Calculated properties

r2SCAN+rVV10 run on hexagonal zirconium(10-11)/titanium dioxide (110) (P4_2/mnm) (remark: this method failed a lab check: work of separation) finished: work of separation = 3.57 J/m²
r2SCAN+rVV10 with HSE06 band edges run on Cmc21 Y3GaO6(110) on I4/mmm Bi2O2Te(112) finished: valence offset (film less substrate) = -2.58 eV
r2SCAN+rVV10 run on I4/mmm HfH2(112) on Ia-3 In2O3(100) finished: shortest distance across = 1.91 Å
dielectric-dependent PBE0 run on a-Ta0.6Ga0.4O2.1 gate dielectric on gallium nitride (remark: a learned potential made the glass) finished: calculated insulator gap = 6.058 eV
r2SCAN+rVV10 run on hcp thallium(10-10)/tetragonal copper tungsten sulfide (001) finished: shortest distance across = 3.01 Å, interface dipole = -0.77 eV
r2SCAN+rVV10 with HSE06 band edges run on bilayer with WSeTe on top of WTeSe (remark: this method failed a lab check: barrier for holes) finished: hole barrier from the lower sheet into the upper = -0.677 eV
r2SCAN+rVV10 run on Ni(111) on MgGa2O4(001) (spinel structure) finished: spacing = 2.12 Å
r2SCAN+rVV10 run on trigonal nickel ditelluride (0001)/hexagonal tungsten disulfide (0001) finished: shortest distance across = 3.60 Å, interface dipole = -0.06 eV
r2SCAN meta-GGA run on crystalline HfAlC2/a-HfO2 interface, interfacial oxygen 7 nm⁻² (remark: a learned potential made the glass) finished: work function of the parted electrode = 5.650 eV
r2SCAN+rVV10 run on cubic TiW(111) [bcc (111)]/orthorhombic hafnium monosilicide (001) finished: work of separation = 3.63 J/m², shortest distance across = 2.52 Å, contact potential = -0.52 eV
r2SCAN+rVV10 run on hexagonal carbon(0001)/cubic lanthanum phosphide (100) finished: shortest distance across = 3.69 Å, interface dipole = 0.41 eV
r2SCAN meta-GGA run on a-La0.9B0.1O1.5 gate dielectric on 4H-SiC (remark: a learned potential made the glass) finished: insulator density = 5.810 g/cm³, insulator's optical permittivity = 3.988